Q: What does r²SCAN+U+rVV10 give for the (11-2) surface of La5W2O12 [C2/m]?
A: The ionisation energy is 3.47 eV.